Simulation summary

1. CaSn2F6 (space group P-1): r²SCAN+rVV10 E<sub>f</sub> -3.06 eV atom⁻¹
2. NdThAs<sub>2</sub>S<sub>2</sub> (space group P4mm): DFT-PBE mass per unit volume 7.22 g/cm³, energy relative to competing phases -28 meV/atom, D(E<sub>F</sub>) 0.26 per eV per atom
3. CrVCl<sub>4</sub> (space group C2/c): r²SCAN+U maximum atomic magnetic moment μ<sub>max</sub> 3.45 Bohr magnetons, volume magnetization μ<sub>0M</sub> 0.00 T, energetic preference for ferromagnetism over the lowest-lying alternative ordering -18.2 meV per magnetic atom
4. AgZrCl7 (space group P-1): r²SCAN+rVV10 volume 26.4 Å³ per atom
5. Rb<sub>3</sub>V<sub>2</sub>Br<sub>9</sub> (space group P6<sub>3</sub>/mmc): r²SCAN+U+rVV10 (remark: the magnetic order is undecided) total magnetic moment per atom 0.29 Bohr magnetons per atom
6. HfCo<sub>3</sub>Be<sub>2</sub> (space group P6/mmm): DFT-PBE volume 11.3 Å³ per atom
7. LiBeAs (space group R3m): DFT-r2SCAN calculated band gap 1.47 eV
8. Eu<sub>2</sub>LuBe<sub>2</sub>Si<sub>4</sub> (space group Amm2): DFT-r2SCAN maximum atomic magnetic moment μ<sub>max</sub> 6.74 Bohr magnetons, volume magnetization μ<sub>0M</sub> 1.01 T, Fermi-level spin polarization magnitude 27 %, energetic preference for ferromagnetism over the lowest-lying alternative ordering 2 meV per magnetic atom
9. CsCrF<sub>3</sub> (space group P3<sub>1</sub>21): DFT-r2SCAN maximum atomic magnetic moment μ<sub>max</sub> 3.06 Bohr magnetons, volume magnetization μ<sub>0M</sub> 0.56 T, energetic preference for ferromagnetism over the lowest-lying alternative ordering 19 meV per magnetic atom
10. LiV2B6 (space group P6/mmm): DFT-PBE total magnetic moment per atom 0.00 Bohr magnetons per atom
11. MgNiCuIn (space group F-43m): DFT-r2SCAN E<sub>f</sub> -0.14 eV atom⁻¹
12. Ba2SrTl (space group I4/m): r²SCAN+rVV10 volume 45.0 Å³ per atom
13. Rb3Eu2H7 (space group I4/mmm): DFT-PBE volume 22.6 Å³ per atom
14. Li<sub>2</sub>Mg(CO<sub>3</sub>)<sub>2</sub> (space group P-1): DFT-r2SCAN total magnetic moment per atom 0.00 Bohr magnetons per atom
15. VP<sub>2</sub>S<sub>6</sub> (space group Fdd2): r²SCAN+rVV10 current spin polarization P (maximized over direction) 0.0 %, maximum altermagnetic spin splitting 0.00 eV, average altermagnetic spin splitting 0.000 eV, stabilization energy of the best altermagnetic state over the best non-altermagnetic state -16.8 meV per magnetic atom
16. Li<sub>2</sub>Sn (space group P-3m1): DFT-r2SCAN E<sub>f</sub> -0.40 eV atom⁻¹
17. YbBiO<sub>4</sub> (space group I4<sub>1</sub>/a): the free ion's multiplets μ<sub>eff</sub> (free f ion, 300 K) 4.5 Bohr magnetons
18. Hg<sub>2</sub>CdSe<sub>2</sub>Cl<sub>2</sub> (space group I2<sub>1</sub>2<sub>1</sub>2<sub>1</sub>): DFT-PBE volume 30.3 Å³ per atom
19. Mn<sub>2</sub>OCl<sub>2</sub> (space group Fddd): r²SCAN+U+rVV10 stabilization energy of the best altermagnetic state over the best non-altermagnetic state 24.4 meV per magnetic atom
20. AgCr2Se3Cl (space group Ima2): DFT-r2SCAN total magnetic moment per atom 0.86 Bohr magnetons per atom
21. KNi<sub>4</sub>Se<sub>3</sub> (space group P4/mmm): r²SCAN+rVV10 total magnetic moment per atom 0.04 Bohr magnetons per atom
22. Au<sub>3</sub>O<sub>2</sub>(CO<sub>3</sub>) (space group C2/m): r²SCAN+rVV10 E<sub>f</sub> -0.49 eV atom⁻¹
23. Li<sub>2</sub>CuMn<sub>3</sub>N<sub>3</sub> (space group Pmmn): DFT-r2SCAN E<sub>f</sub> -0.38 eV atom⁻¹
24. LaIr<sub>4</sub>B<sub>4</sub> (space group P4<sub>2</sub>/n): DFT-r2SCAN mass per unit volume 13.39 g/cm³, crystal binding energy relative to isolated atoms 6.99 eV atom⁻¹, D(E<sub>F</sub>) 0.25 per eV per atom
25. AlVO<sub>4</sub> (aluminium orthovanadate) (space group Cmcm), without spin polarization: DFT-r2SCAN mass per unit volume 3.65 g/cm³, crystal binding energy relative to isolated atoms 6.11 eV atom⁻¹
26. Ni3Sb (space group Pmmn): DFT-PBE total magnetic moment per atom 0.00 Bohr magnetons per atom
27. MgReH<sub>9</sub> (space group R3): r²SCAN+rVV10, harmonic r2SCAN wavenumber of the lowest Γ-point optical phonon (negative when imaginary) 153 cm^-1, r2SCAN maximum zone-center phonon frequency without the nonanalytic correction 2140 cm^-1, lowest r2SCAN phonon frequency at zone-boundary points q = G/2 (negative if imaginary) 20 cm^-1, softest unstable phonon frequency calculated with the r2SCAN functional (negative, or 0 if there is none) 0 cm^-1, highest phonon frequency calculated with r2SCAN 2141 cm^-1, centre of gravity of the r²SCAN vibrational density of states 989 cm^-1
28. CsHgClF<sub>2</sub> (space group P4/mmm): r²SCAN+rVV10 mass per unit volume 6.03 g/cm³, crystal binding energy relative to isolated atoms 2.85 eV atom⁻¹
29. LaSeBr (space group P2<sub>1</sub>/c): an optimally tuned hybrid with spin-orbit coupling calculated band gap 3.82 eV
30. Cs3Cu2O4 (space group Cmcm): r²SCAN+rVV10 E<sub>f</sub> -1.23 eV atom⁻¹
31. RuIrVO<sub>6</sub> (space group P4<sub>2</sub>nm): DFT-r2SCAN volume 10.3 Å³ per atom
32. MgIr (space group Pm-3m): DFT-r2SCAN shear modulus 69 GPa, Young's modulus E 180 GPa